Calculated properties

[r2SCAN molecular dynamics] bare (111) face of Pt, one impact of a neutral 6.8 eV Xe atom, polar angle of incidence 30°, impact parameters of 1.18 Å and 1.58 Å with respect to two first-layer Pt atoms, surface temperature 0 K (remark: one trajectory, not a mean): kinetic energy of the atoms remaining in or on the target in the last MD frame (405 fs) = 1.22 eV, increase in potential energy at the end of the 405 fs run = 1.66 eV, cumulative energy removed by heat-bath damping at the end of the run (t = 405 fs) = 1.32 eV